formula & case & theory & remark & segregation energy from a substitutional site in bulk TiSi2 (negative if bound) [eV] \\
\hline
B substituting for Si at the (131) twin boundary in C54 TiSi2 & substituting for Si 0.4 Å from the boundary plane, one solute atom per 0.73 nm², with a the shortest axis and c the longest & r2SCAN & not checked against measurements & -0.79 \\